crystal  space group  theory  result
monoclinic BaMo₂(P₂O₇)₂  No. 15  r2SCAN+U  rms displacement of P along the a axis at 298 K 0.069 Å; rms displacement of P along the b axis at 298 K 0.076 Å; u_rms,∥c(P, 298 K) 0.076 Å; rms displacement of O along the a axis at 298 K 0.099 Å; rms displacement of O along the b axis at 298 K 0.099 Å; u_rms,∥c(O, 298 K) 0.104 Å
Bi4O3(BO3)2  P21/c  r²SCAN  rms displacement of O along the a axis at 298 K 0.105 Å; rms displacement of O along the b axis at 298 K 0.127 Å; u_rms,∥c(O, 298 K) 0.096 Å
tetragonal NaAgF₄  No. 140  r²SCAN  u_rms,∥c(Na, 298 K) 0.123 Å; r.m.s. amplitude of thermal vibration of Na transverse to the c-axis at T = 298 K 0.127 Å; u_rms,∥c(Ag, 298 K) 0.105 Å; r.m.s. amplitude of thermal vibration of Ag transverse to the c-axis at T = 298 K 0.095 Å; u_rms,∥c(F, 298 K) 0.137 Å; r.m.s. amplitude of thermal vibration of F transverse to the c-axis at T = 298 K 0.129 Å
NASICON-type BaZr₄(PO₄)₆  -  r²SCAN  u_rms,∥c(O, 298 K) 0.114 Å; r.m.s. amplitude of thermal vibration of O transverse to the c-axis at T = 298 K 0.114 Å
orthorhombic SrCaZnAsP  No. 36  r²SCAN  rms displacement of P along the a axis at 298 K 0.081 Å; rms displacement of P along the b axis at 298 K 0.091 Å; u_rms,∥c(P, 298 K) 0.085 Å
FeVMoO7  P-1  r2SCAN+U  rms displacement of Mo along the a axis at 298 K 0.097 Å; rms displacement of Mo along the b axis at 298 K 0.104 Å; u_rms,∥c(Mo, 298 K) 0.077 Å; rms displacement of O along the a axis at 298 K 0.131 Å; rms displacement of O along the b axis at 298 K 0.131 Å; u_rms,∥c(O, 298 K) 0.124 Å
tetragonal CdZnSn₂Sb₄  No. 82  r2SCAN+rVV10  u_rms,∥c(Cd, 298 K) 0.142 Å; r.m.s. amplitude of thermal vibration of Cd transverse to the c-axis at T = 298 K 0.141 Å; u_rms,∥c(Zn, 298 K) 0.134 Å; r.m.s. amplitude of thermal vibration of Zn transverse to the c-axis at T = 298 K 0.136 Å; u_rms,∥c(Sn, 298 K) 0.115 Å; r.m.s. amplitude of thermal vibration of Sn transverse to the c-axis at T = 298 K 0.118 Å
tetragonal SrMnSn  No. 129  r²SCAN  u_rms,∥c(Sr, 298 K) 0.110 Å; r.m.s. amplitude of thermal vibration of Sr transverse to the c-axis at T = 298 K 0.101 Å; u_rms,∥c(Mn, 298 K) 0.098 Å; r.m.s. amplitude of thermal vibration of Mn transverse to the c-axis at T = 298 K 0.110 Å; u_rms,∥c(Sn, 298 K) 0.107 Å; r.m.s. amplitude of thermal vibration of Sn transverse to the c-axis at T = 298 K 0.091 Å
triclinic K₂Mn(SO₄)₂·2H₂O  No. 2  r2SCAN+U  rms displacement of H along the a axis at 298 K 0.195 Å; rms displacement of H along the b axis at 298 K 0.174 Å; u_rms,∥c(H, 298 K) 0.190 Å; rms displacement of S along the a axis at 298 K 0.106 Å; rms displacement of S along the b axis at 298 K 0.114 Å; u_rms,∥c(S, 298 K) 0.098 Å
TiGeSi  Cmcm  r²SCAN  rms displacement of Si along the a axis at 298 K 0.069 Å; rms displacement of Si along the b axis at 298 K 0.070 Å; u_rms,∥c(Si, 298 K) 0.069 Å
cryolite-type Na₃VF₆  -  r2SCAN+U  rms displacement of F along the a axis at 298 K 0.129 Å; rms displacement of F along the b axis at 298 K 0.125 Å; u_rms,∥c(F, 298 K) 0.137 Å
monoclinic LiYO₂  No. 14  r²SCAN  rms displacement of Li along the a axis at 298 K 0.146 Å; rms displacement of Li along the b axis at 298 K 0.101 Å; u_rms,∥c(Li, 298 K) 0.168 Å; rms displacement of Y along the a axis at 298 K 0.068 Å; rms displacement of Y along the b axis at 298 K 0.067 Å; u_rms,∥c(Y, 298 K) 0.067 Å